TaSn3SSe7 (Pm), Bi_Se defect (site 7 of 7), 14.3% Bi-doped | rVV10 (remark: doubtful: the average over energy may be far from the value at the Fermi level itself, and can even change the other way) | electronic DOS in a window of about ±0.4 eV centered on the Fermi energy 0.336 states/eV per atom
Mn2AlZn (P4/mmm) | SOGGA | electronic DOS in a window of about ±0.4 eV centered on the Fermi energy 0.653 states/eV per atom | spin polarization around the Fermi energy -38.05 % | maximum spin magnetic moment on a single atom 2.729 μB
Ni2CuAl2 (R3m) | BEEF-vdW | electronic DOS in a window of about ±0.4 eV centered on the Fermi energy 0.543 states/eV per atom
RhIr2Te6 (C2/m), Bi_Te defect (next to 3 Ir), 2.78% Bi-doped | r²SCAN+SOC | electronic DOS in a window of about ±0.4 eV centered on the Fermi energy 0.289 states/eV per atom
YNiB4 (I4/mmm) | r2SCAN | electronic DOS in a window of about ±0.4 eV centered on the Fermi energy 0.251 states/eV per atom
Pt3Ni5 (C2/m) | r²SCAN+rVV10 | electronic DOS in a window of about ±0.4 eV centered on the Fermi energy 0.907 states/eV per atom | spin polarization around the Fermi energy -56.04 % | maximum spin magnetic moment on a single atom 0.989 μB
MgZr3Pt2PdAl2 (Cm) | PBEsol | electronic DOS in a window of about ±0.4 eV centered on the Fermi energy 0.567 states/eV per atom
Hf3Ta4NbC8 (P2/m), Bi_Ta defect (site 1 of 3), 1-in-8 replacement | r2SCAN | electronic DOS in a window of about ±0.4 eV centered on the Fermi energy 0.233 states/eV per atom